Calculated properties

[r2SCAN+SOC] C16H16O6 [No. 2]: valence spin splitting = 0.00 meV, valence spin splitting coefficient α = 0.00 eV Å, conduction spin splitting = 0.00 meV, conduction spin splitting coefficient α = 0.00 eV Å
[r²SCAN] GaNi2LaGe [No. 129]: formation energy = -0.66 eV per atom
[r2SCAN+U] Pu2NpF8 [No. 12]: formation energy = -4.05 eV per atom
[r2SCAN+rVV10] C12H20CoN6O8S2 [C2/m]: magnetic moment = 0.06 μB per atom
[r²SCAN] NiMg3 [No. 136]: resistivity times mean free path along worst axis = 18.6 ×10⁻¹⁶ Ω m²
[HSE] RbMnP2O7 [P21/c]: calculated least direct gap = 3.13 eV
[r2SCAN+rVV10] NH7ZnP2O8 [No. 14]: electron effective mass = 0.54 electron masses
[r²SCAN] Al4Ni2ZrSc [No. 38]: volume = 15.7 Å³ per atom